Calculated properties

- IrLaGe2, (001) thin film, about 9 Å thick, with nickel in place of the outermost iridium: GGA-PBEsol density of states within about 0.2 eV of the Fermi level 0.535 states/eV per atom
- Ba4PdCuZn2 (P-6m2), (11-20) surface, 11.2 Å film: r2SCAN+rVV10 density of states within about 0.2 eV of the Fermi level 0.858 states/eV per atom
- NiCaSiGe2 (I4mm, no. 107), (100) surface, slab thickness = 4.2 Å: GGA-PBEsol density of states within about 0.2 eV of the Fermi level 0.657 states/eV per atom
- FeMn3 (P6_3/mmc, no. 194), (10-11) surface, slab thickness = 11.5 Å: GGA-PBEsol density of states within about 0.2 eV of the Fermi level 1.363 states/eV per atom